Computed values

At the r2SCAN+rVV10 level, Bi₄Ca₂LaPa in P2/m shows an energy above the hull (EAH) of 22 meV/atom, a cohesive energy of 4.11 eV/atom, a mass per unit volume of 7.90 g/cm3 and a formation enthalpy with spin-orbit coupling of -0.910 eV/atom.